First-principles data

N on O's site in amorphous InGaZnO4, at an O site originally bonded to In at 2.05 Å, In at 2.06 Å, In at 2.12 Å by DD-PBE0 (remark: a learned potential made the glass; not checked against measurements, and a related check on crystals missed; a single hole may be bound too weakly; one site in one model) -> (0/-1) charge transition level below the CBM 0.97 eV, (0/-1) charge transition level above the VBM 2.38 eV
V_O in amorphous Ga-Zn-O (Ga:Zn = 5:1 at. ratio), O site adjacent to 3 × Ga, average of 18 such sites by HSE (remark: a learned potential made the glass; not checked against measurements; the RPA puts such levels lower in energy) -> (+2/0) level depth below E$_C$, both charge states fixed at one site 0.67 eV
H_i in a-In-Zn-O (In:Zn = 1:3), independent structural model 7 with 153 atoms by r²SCAN (remark: a learned potential made the glass; not checked against measurements; the RPA puts such levels lower in energy) -> (+1/-1) CTL below the CBM (minimum-energy site for each charge, hydridic H only at -1) -1.33 eV
H interstitial in amorphous In-Ga-Zn-O (In:Ga:Zn = 5:1:3), independent structural model 3 with 168 atoms by HSE06 (relaxed in HSE06) (remark: a learned potential made the glass; not checked against measurements; the RPA puts such levels lower in energy) -> (+1/-1) CTL below the CBM (minimum-energy site for each charge, hydridic H only at -1) -1.27 eV, energy of the conduction band minimum relative to the (+1/-1) transition level, between each charge state's most favourable site -1.00 eV
nitrogen incorporated in place of oxygen in an amorphous In-Ga-O network (In-to-Ga ratio of 2 to 1), parent site O, CN = 4: Ga (1.90 Å), In (2.14, 2.20, 2.43 Å) by DD-PBE0 (remark: a learned potential made the glass; not checked against measurements, and a related check on crystals missed; a single hole may be bound too weakly; one site in one model) -> (+1/0) charge transition level below the CBM 0.80 eV, (0/-1) charge transition level below the CBM 1.04 eV, (+1/0) charge transition level above the VBM 2.41 eV, (0/-1) charge transition level above the VBM 2.18 eV
an O vacancy in amorphous In-Zn oxide (In:Zn = 1:5), 150-atom sample no. 6 by HSE (remark: a learned potential made the glass; not checked against measurements; the RPA puts such levels lower in energy; corrected for the glass's own relaxation) -> energy of the conduction band minimum relative to the (+2/0) transition level, between each charge state's most favourable site -0.25 eV
oxygen vacancy in amorphous In–Ga–Zn–O (In:Ga:Zn = 1:2:1), independent structural model 1 with 171 atoms by HSE (remark: a learned potential made the glass; not checked against measurements; the RPA puts such levels lower in energy) -> energy of the conduction band minimum relative to the (+2/0) transition level, between each charge state's most favourable site -0.16 eV
an O vacancy in amorphous In-Ga-Zn oxide (In:Ga:Zn = 1:3:2), mean over 3 sites with 1 In + 1 Ga + 1 Zn around the O site by HSE (remark: a learned potential made the glass; not checked against measurements; the RPA puts such levels lower in energy) -> (+2/0) charge transition level below the CBM 0.26 eV, (+2/0) level depth below E$_C$, both charge states fixed at one site 0.26 eV
N on O's site in amorphous In-Ga oxide (In:Ga = 1:1), at an O site originally bonded to Ga at 1.84 Å, Ga at 1.86 Å, In at 2.08 Å by HSE06 (relaxed in HSE06) (remark: a learned potential made the glass; not checked against measurements, and a related check on crystals missed; the RPA puts such levels lower in energy; one site in one model) -> (+1/-1) charge transition level below the CBM 0.45 eV
an adatom of S on free-standing monolayer h-BN by r2SCAN+rVV10 + SOC (remark: the conduction band edge is a weakly bound state; such values missed their lab check) -> (0/-1) charge transition level below the CBM 2.15 eV
interstitial oxygen in amorphous Ga$_2$O$_3$, peroxo species when q = 0, r(O–Ga) = 1.89, 2.02 Å and, for the partner atom, r(O′–Ga) = 1.88, 2.05 Å by HSE06 (relaxed in HSE06) (remark: a learned potential made the glass; not checked against measurements, and a related check on crystals missed; one site in one model) -> (0/-1) charge transition level below the CBM 1.16 eV, (-1/-2) charge transition level below the CBM 2.29 eV, (0/-2) charge transition level above the VBM 1.72 eV, (0/-1) charge transition level above the VBM 2.29 eV, (-1/-2) charge transition level above the VBM 1.16 eV
nitrogen substituting for oxygen in amorphous indium gallium zinc oxide (In:Ga:Zn = 2:3:1), oxygen position formerly bound to two gallium atoms at 1.88 and 2.02 Å, zinc at 2.12 Å and indium at 2.22 Å by HISS (remark: a learned potential made the glass; not checked against measurements, and a related check on crystals missed; one site in one model) -> (+1/-1) charge transition level below the CBM 1.76 eV, (+1/-1) charge transition level above the VBM 1.89 eV
chlorine substituting for oxygen in amorphous indium gallium zinc oxide (In:Ga:Zn = 2:2:1), at the oxygen site with four indium nearest neighbours at 2.21, 2.23, 2.29 and 2.44 Å prior to defect formation by DD-PBE0 (remark: a learned potential made the glass; not checked against measurements; one site in one model) -> (+1/-1) charge transition level below the CBM -0.24 eV
O interstitial in amorphous In-Ga-Zn-O (In:Ga:Zn = 10:1:1), site giving a peroxo group in the 0 state, bound through one O to two In at 2.09 and 2.24 Å and through the other to Zn at 2.06 Å and In at 2.14 Å by HSE06 (relaxed in HSE06) (remark: a learned potential made the glass; not checked against measurements, and a related check on crystals missed; one site in one model; a lower form of another sort isn't counted) -> (0/-1) charge transition level below the CBM 0.31 eV, (-1/-2) charge transition level below the CBM 1.31 eV, (0/-1) charge transition level above the VBM 1.89 eV, (-1/-2) charge transition level above the VBM 0.89 eV
interstitial O in amorphous In-Ga-Zn oxide (In:Ga:Zn = 3:2:1), at a site where it rests at charge 0 as a peroxide ion, with O bonded to Ga at 1.97 Å, Ga at 2.02 Å, Zn at 2.15 Å, and O bonded to In at 2.18 Å, Zn at 2.24 Å by HSE06 (relaxed in HSE06) (remark: a learned potential made the glass; not checked against measurements, and a related check on crystals missed; the RPA puts such levels lower in energy; one site in one model) -> (0/-2) charge transition level below the CBM 0.73 eV
O_i in a-In-Ga-O (In:Ga = 1:5), mean across sites by HSE06 (relaxed in HSE06) (remark: a learned potential made the glass; not checked against measurements, and a related check on crystals missed) -> (0/-1) charge transition level below the CBM 0.98 eV, (-1/-2) charge transition level below the CBM 1.77 eV, (0/-2) charge transition level above the VBM 1.77 eV, (0/-1) charge transition level above the VBM 2.17 eV, (-1/-2) charge transition level above the VBM 1.38 eV